First-principles data

formula & symmetry & case & functional & remark & result \\
\hline
ordered CdS0.25Se0.75 & #38 & - & HSE06 hybrid DFT & - & calculated largest energy gap near the Fermi level 1.575 eV; calculated energy gap between occupied and unoccupied states 1.575 eV \\
Ni2InTaO6 & R3 & Se substituting for O (site 1 of 2), 1 in 24 & DD-r²SCANH & - & calculated largest energy gap near the Fermi level 3.517 eV; calculated energy gap between occupied and unoccupied states 3.517 eV; net magnetic moment of the simulation cell (spin only) 0.000 μB; maximum local spin moment 1.733 μB \\
La4MnOS6 & P63mc & neutral S vacancy (5-fold site), 24-atom cell & DD-RSH-CAM & not the ground state; doubtful & calculated largest energy gap near the Fermi level 1.944 eV \\
AgNi2AsO6 & #146 & Pb-on-Ag substitution (PbAg), 1 out of 4 & HSE06 hybrid DFT & - & calculated largest energy gap near the Fermi level 0.879 eV; calculated energy gap between occupied and unoccupied states 0.000 eV; net magnetic moment of the simulation cell (spin only) 11 μB; maximum local spin moment 1.747 μB \\
HfSn4S2Se8 & #156 & - & CAM-B3LYP & - & calculated largest energy gap near the Fermi level 3.609 eV; calculated energy gap between occupied and unoccupied states 3.609 eV \\
Tl5F3Br2 & #12 & - & DSH & - & calculated largest energy gap near the Fermi level 3.577 eV; calculated energy gap between occupied and unoccupied states 3.577 eV \\
Ac2MnO2Se2 & #2 & neutral Se vacancy (VSe), calculated in a cell of 28 atoms & DFT (PBEsol) & - & calculated largest energy gap near the Fermi level 0.463 eV; calculated energy gap between occupied and unoccupied states 0.202 eV \\
ordered Cd0.4Zn0.6S & #5 & - & HSE06 hybrid DFT & - & calculated largest energy gap near the Fermi level 2.731 eV; calculated energy gap between occupied and unoccupied states 2.731 eV \\
lanthanum nickel zinc oxide La2NiZnO6 & #12 & - & HSEsol & - & calculated largest energy gap near the Fermi level 2.025 eV; calculated energy gap between occupied and unoccupied states 2.025 eV \\
ordered Mg0.25Zn0.75Se & #215 & P-on-Se substitution (PSe), 1 out of 16 & HSE06 hybrid DFT & - & calculated largest energy gap near the Fermi level 2.413 eV; calculated energy gap between occupied and unoccupied states 0.000 eV \\
Na2TlBiI6 & R3 & - & HSE06 hybrid DFT & - & calculated largest energy gap near the Fermi level 2.833 eV; calculated energy gap between occupied and unoccupied states 2.833 eV \\
In4Ga4P3As5 & #6 & neutral As on the In site (AsIn) (site 4 of 4), calculated in a cell of 32 atoms & LC-ωPBE & doubtful: the k-mesh, or the interpolation on it, may be too coarse & calculated largest energy gap near the Fermi level 4.084 eV; calculated energy gap between occupied and unoccupied states 4.084 eV \\